[HSE06 on r2SCAN geometries] cubic BN (F-43m) with Ge on 6.25% of the B sites (5.3×10²¹ cm⁻³), periodic array of neutral dopants, at the undoped r2SCAN lattice, no spin-orbit coupling (remark: not checked against measurements): doped-to-undoped band velocity ratio at the Fermi surface, corrected for supercell band folding = 1.04, spectral weight retained by the unfolded band at EF = 94 %, fraction of the band's weight on germanium at the Fermi surface = 14 %, contribution of the replaced host atom to the band at the Fermi surface before doping = 4.0 %